cubic MgRhCuGa [F-43m] by PBEsol → V/N 14 Å^3/atom